formula  space group  method  result
La2GeAs  Cmcm  r2SCAN+rVV10  La 5d projected DOS at the Fermi level (states/eV per La atom) 0.61; La 4f projected DOS at the Fermi level (states/eV per La atom) 0.044; Ge 4s projected DOS at the Fermi level (states/eV per Ge atom) 0.012; Ge 4p projected DOS at the Fermi level (states/eV per Ge atom) 0.21; As 4s projected DOS at the Fermi level (states/eV per As atom) 0.001; As 4p projected DOS at the Fermi level (states/eV per As atom) 0.047
ScRh4ZnGa2  P4/mmm  r²SCAN  Sc 3d projected DOS at the Fermi level (states/eV per Sc atom) 0.12; Rh 4d projected DOS at the Fermi level (states/eV per Rh atom) 0.24; Zn 3d projected DOS at the Fermi level (states/eV per Zn atom) 0.013; Ga 4s projected DOS at the Fermi level (states/eV per Ga atom) 0.024; Ga 4p projected DOS at the Fermi level (states/eV per Ga atom) 0.099
HfV2Fe9  R-3m  r²SCAN  Hf 5d projected DOS at the Fermi level (states/eV per Hf atom) 0.34; V 3d projected DOS at the Fermi level (states/eV per V atom) 0.78; Fe 3d projected DOS at the Fermi level (states/eV per Fe atom) 0.31
HfCoSi2  Immm  r²SCAN  Hf 5d projected DOS at the Fermi level (states/eV per Hf atom) 0.61; Co 3d projected DOS at the Fermi level (states/eV per Co atom) 0.82; Si 3p projected DOS at the Fermi level (states/eV per Si atom) 0.17
Ba5Ga5Ge  P-6m2  r²SCAN  Ba 5d projected DOS at the Fermi level (states/eV per Ba atom) 0.39; Ga 4s projected DOS at the Fermi level (states/eV per Ga atom) 0.019; Ga 4p projected DOS at the Fermi level (states/eV per Ga atom) 0.44; Ge 4s projected DOS at the Fermi level (states/eV per Ge atom) 0.005; Ge 4p projected DOS at the Fermi level (states/eV per Ge atom) 0.33
Rh6Ir2Zn  C2/m  r²SCAN  Rh 4d projected DOS at the Fermi level (states/eV per Rh atom) 1.24; Ir 5d projected DOS at the Fermi level (states/eV per Ir atom) 1.26; Zn 3d projected DOS at the Fermi level (states/eV per Zn atom) 0.033
Sc4Pd3  R-3m  r²SCAN  Sc 3d projected DOS at the Fermi level (states/eV per Sc atom) 0.79; Pd 4d projected DOS at the Fermi level (states/eV per Pd atom) 0.19
La8GeAs3Se4  R-3m  r2SCAN+rVV10  Se 4p projected DOS at the Fermi level (states/eV per Se atom) 0.055
MnZr2S4  C2/m  r²SCAN  Mn 3d projected DOS at the Fermi level (states/eV per Mn atom) 0.15; Zr 4d projected DOS at the Fermi level (states/eV per Zr atom) 0.70; S 3p projected DOS at the Fermi level (states/eV per S atom) 0.083
AgZnGa3  Cmcm  r²SCAN  Ag 4d projected DOS at the Fermi level (states/eV per Ag atom) 0.056; Zn 3d projected DOS at the Fermi level (states/eV per Zn atom) 0.011; Ga 4s projected DOS at the Fermi level (states/eV per Ga atom) 0.10; Ga 4p projected DOS at the Fermi level (states/eV per Ga atom) 0.23
Na4CuPu3S8  R-3m  r²SCAN  Cu 3d projected DOS at the Fermi level (states/eV per Cu atom) 1.83; Pu 6d projected DOS at the Fermi level (states/eV per Pu atom) 0.075; Pu 5f projected DOS at the Fermi level (states/eV per Pu atom) 2.43; S 3p projected DOS at the Fermi level (states/eV per S atom) 0.23
CuAg2  I4/mmm  r²SCAN  Cu 3d projected DOS at the Fermi level (states/eV per Cu atom) 0.088; Ag 4d projected DOS at the Fermi level (states/eV per Ag atom) 0.041
CaYRh2  Fm-3m  r²SCAN  Ca 3d projected DOS at the Fermi level (states/eV per Ca atom) 0.19; Y 4d projected DOS at the Fermi level (states/eV per Y atom) 0.33; Rh 4d projected DOS at the Fermi level (states/eV per Rh atom) 0.21
MnCo5Ge3  P63/mcm  r²SCAN  Mn 3d projected DOS at the Fermi level (states/eV per Mn atom) 0.31; Co 3d projected DOS at the Fermi level (states/eV per Co atom) 0.51; Ge 4s projected DOS at the Fermi level (states/eV per Ge atom) 0.016; Ge 4p projected DOS at the Fermi level (states/eV per Ge atom) 0.12
BaPdBiSb  Cmcm  r2SCAN+rVV10  Ba 5d projected DOS at the Fermi level (states/eV per Ba atom) 0.21; Pd 4d projected DOS at the Fermi level (states/eV per Pd atom) 0.20; Bi 6s projected DOS at the Fermi level (states/eV per Bi atom) 0.024; Bi 6p projected DOS at the Fermi level (states/eV per Bi atom) 0.35; Sb 5s projected DOS at the Fermi level (states/eV per Sb atom) 0.033; Sb 5p projected DOS at the Fermi level (states/eV per Sb atom) 0.34
TiNb3Ga2  Cmmm  r²SCAN  Ti 3d projected DOS at the Fermi level (states/eV per Ti atom) 1.13; Nb 4d projected DOS at the Fermi level (states/eV per Nb atom) 0.67; Ga 4s projected DOS at the Fermi level (states/eV per Ga atom) 0.014; Ga 4p projected DOS at the Fermi level (states/eV per Ga atom) 0.20
Ba3MgIr2O9  P-3m1  r²SCAN  Ba 5d projected DOS at the Fermi level (states/eV per Ba atom) 0.025; Ir 5d projected DOS at the Fermi level (states/eV per Ir atom) 0.63; O 2p projected DOS at the Fermi level (states/eV per O atom) 0.14
Sc3CSe  P21/m  r²SCAN  Sc 3d projected DOS at the Fermi level (states/eV per Sc atom) 0.61; C 2p projected DOS at the Fermi level (states/eV per C atom) 0.074; Se 4p projected DOS at the Fermi level (states/eV per Se atom) 0.043
TiPd15Sn4  P4/mmm  r²SCAN  Ti 3d projected DOS at the Fermi level (states/eV per Ti atom) 0.52; Pd 4d projected DOS at the Fermi level (states/eV per Pd atom) 0.10; Sn 5s projected DOS at the Fermi level (states/eV per Sn atom) 0.040; Sn 5p projected DOS at the Fermi level (states/eV per Sn atom) 0.23
Ir2NbSi  Cmcm  r²SCAN  Ir 5d projected DOS at the Fermi level (states/eV per Ir atom) 0.48; Nb 4d projected DOS at the Fermi level (states/eV per Nb atom) 0.38; Si 3p projected DOS at the Fermi level (states/eV per Si atom) 0.15
Zr2AuAl  P4/mmm  r²SCAN  Zr 4d projected DOS at the Fermi level (states/eV per Zr atom) 1.30; Au 5d projected DOS at the Fermi level (states/eV per Au atom) 0.11; Al 3p projected DOS at the Fermi level (states/eV per Al atom) 0.19
Y2InGe2  Cmmm  r²SCAN  Y 4d projected DOS at the Fermi level (states/eV per Y atom) 0.44; In 5s projected DOS at the Fermi level (states/eV per In atom) 0.10; In 5p projected DOS at the Fermi level (states/eV per In atom) 0.31; Ge 4s projected DOS at the Fermi level (states/eV per Ge atom) 0.037; Ge 4p projected DOS at the Fermi level (states/eV per Ge atom) 0.17
La2Cu3ZnGe4  P-4m2  r²SCAN  La 5d projected DOS at the Fermi level (states/eV per La atom) 0.37; La 4f projected DOS at the Fermi level (states/eV per La atom) 0.088; Cu 3d projected DOS at the Fermi level (states/eV per Cu atom) 0.11; Zn 3d projected DOS at the Fermi level (states/eV per Zn atom) 0.013; Ge 4s projected DOS at the Fermi level (states/eV per Ge atom) 0.027; Ge 4p projected DOS at the Fermi level (states/eV per Ge atom) 0.30
ScNb5Ru6  P2/m  r²SCAN  Sc 3d projected DOS at the Fermi level (states/eV per Sc atom) 0.17; Nb 4d projected DOS at the Fermi level (states/eV per Nb atom) 0.95; Ru 4d projected DOS at the Fermi level (states/eV per Ru atom) 0.63